Simulation summary

r2SCAN gives Al on La's site next to Ge on La's site in hexagonal La2O3 (P-3m1) (charge -1, C1 but nearly Cs symmetry) a mean distance from Al to 4 O neighbours (for the defect's Al) of 1.799 Å and a net spin moment of 0 μB.